Calculated properties

Within r2SCAN+rVV10, the etch step (*Ge)2(*GeH)GeI + HI(g) → (*Ge)2GeI2 + *GeH2 (HI breaking the Ge-Ge dimer bond) on Ge(100)-(2×1), with one H on each dimer atom (1.28 nm² cell) (remark: not checked against measurements) is found to have an adsorption energy before reaction (negative if bound) of -0.22 eV and a reaction energy (from the separated reactants to the product) of -0.21 eV.